a shorted capacitor of wurtzite ZnO (0001) between Hf(0001) electrodes, 8 cation planes thick, hcp Hf strained to fit the film, single domain by RPBE on r²SCAN+rVV10 geometries (remark: not checked against measurements; an interface reacted; sensitive to the k-mesh; a band edge is near the Fermi level in r2SCAN+rVV10, so carriers may spill into the film) => out-of-plane electric field in the film (negative when opposite to the polarization) 1.1 MV/cm
zero-bias junction of FE Hf₀.₅Zr₀.₅O₂(001) (Pca2_1) with Ti-terminated TiB₂(0001) on both sides, ferroelectric: ordered alloy, 8 cation layers, single domain, electrodes: AlB₂-type TiB₂ strained to the ferroelectric, interfaces: abrupt, polarization reference: cubic fluorite by PBEsol on r²SCAN+rVV10 geometries (remark: not checked against measurements; a band edge is near the Fermi level in r2SCAN+rVV10, so carriers may spill into the film) => out-of-plane electric field in the film (negative when opposite to the polarization) -3.2 MV/cm
FE Hf₀.₅Zr₀.₅O₂(111) (Pca2_1) between (111)-oriented iridium plates with no voltage across them, 6 cation planes thick, ordered alloy, fcc Ir strained to fit the film, abrupt single-domain model, polarization counted from cubic fluorite, with 1/2 O added and 1/2 H added for each outermost cation at its top interface, polarized away from the top interface by PBEsol on r²SCAN+rVV10 geometries (remark: not checked against measurements) => out-of-plane electric field in the film (negative when opposite to the polarization) -1.5 MV/cm
zero-bias junction of w-ZnO(0001) with Ti-terminated TiN(111) on both sides, thickness 8 cation planes, NaCl-type TiN strained to the film, monodomain by PBEsol on r²SCAN+rVV10 geometries (remark: not checked against measurements; an interface reacted; sensitive to the k-mesh; carriers spilled into the film in r2SCAN+rVV10, so barriers and fields reflect a pinned band edge, not the interface) => out-of-plane electric field in the film (negative when opposite to the polarization) 2.4 MV/cm
zero-bias junction of FE Hf₀.₅Zr₀.₅O₂(001) (Pca2_1) with Ti-terminated TiN(111) on both sides, 8 cation planes, ordered alloy model, TiN in the rock-salt structure strained to fit the film, abrupt interfaces with a single polar domain, P counted from cubic fluorite, top-interface first electrode plane with its metal swapped for W, polarized away from the top interface by r²SCAN+rVV10 (remark: not checked against measurements; the film became distorted at an interface) => out-of-plane electric field in the film (negative when opposite to the polarization) -5.3 MV/cm
Mo/o-Hf₀.₅Zr₀.₅O₂/Mo stack in short circuit ((001)-oriented Pca2_1 film, (110)-oriented metal), abrupt-interface single-domain slab with 8 cation planes, ordered cation arrangement, film lattice imposed in plane on bcc Mo, zero of polarization at cubic fluorite, 1/6 O inserted at the top interface per topmost cation, P toward the top electrode by PBEsol on r²SCAN+rVV10 geometries (remark: not checked against measurements) => out-of-plane electric field in the film (negative when opposite to the polarization) 0.3 MV/cm
a shorted capacitor of tetragonal (P4mm) PbTiO3 (001) on SrO-ended SrRuO3(001) and under SrO-ended SrMoO3(001), 17 cation planes thick, ending in TiO2, cubic perovskite SrRuO3 and cubic perovskite SrMoO3 strained to fit the film, abrupt single-domain model, polarized away from the top interface, reached by spontaneous reversal from the opposite polarity by r²SCAN+rVV10 (remark: not checked against measurements; carriers spilled into the film in r2SCAN+rVV10, so barriers and fields reflect a pinned band edge, not the interface) => out-of-plane electric field in the film (negative when opposite to the polarization) -3.4 MV/cm
zero-bias junction of FE Hf₀.₅Zr₀.₅O₂(001) (Pca2_1) with V-terminated VN(111) on both sides, single-domain ordered-alloy slab with 8 cation planes, rock-salt-structured VN strained to match it, abrupt contacts, P = 0 for cubic fluorite by RPBE on r²SCAN+rVV10 geometries (remark: not checked against measurements) => out-of-plane electric field in the film (negative when opposite to the polarization) 2.8 MV/cm
m-phase (P21/c) ZrO₂(001) capacitor with Pt(110) top and bottom electrodes shorted together, thickness 8 cation planes, lattice fixed to that of the polar phase, twofold (a) axis along the long axis of the polar phase, fcc Pt electrodes matched to the film, abrupt single-domain by LDA on r²SCAN+rVV10 geometries (remark: not checked against measurements; the electrode is strained by up to 5.3%; an electrode reconstructed) => out-of-plane electric field strength in the film 0.8 MV/cm
Pd/o-ZrO₂/Pd stack in short circuit ((001)-oriented Pca2_1 film, (111)-oriented metal), 8 cation layers thick, fcc Pd strained to match the film, abrupt interfaces, single domain, polarization referenced to cubic fluorite by r²SCAN+rVV10 (remark: not checked against measurements; the electrode is strained by up to 5.9%) => out-of-plane electric field in the film (negative when opposite to the polarization) 3.9 MV/cm
a shorted capacitor of polar (Pca21) HfO2 (001) between Ti-ended TiN(111) electrodes, 8 cation planes thick, rock-salt TiN strained to fit the film, abrupt single-domain model, polarization counted from cubic fluorite by RPBE on r²SCAN+rVV10 geometries (remark: not checked against measurements) => out-of-plane electric field in the film (negative when opposite to the polarization) 0.8 MV/cm
a shorted capacitor of polar (Pca21) ZrO2 (001) between Ti-ended TiN(111) electrodes, 8 cation planes thick, rock-salt TiN strained to fit the film, abrupt single-domain model, polarization counted from cubic fluorite, with 1/2 F added for each outermost cation at its top interface, polarized toward the top interface by TASK on r²SCAN+rVV10 geometries (remark: not checked against measurements) => out-of-plane electric field in the film (negative when opposite to the polarization) -0.1 MV/cm